Task: estimate the PET-MAD-S 1.6+D3(BJ) (machine-learned potential) result for Ag$_2$CdSnTeS$_2$Se (space group #8) (uniaxially strained by +2.4% along [010]).
Answer: strain-induced change in total energy 1.600 meV atom⁻¹ and longitudinal stress in uniaxial tension (+) or compression (−) 0.800 GPa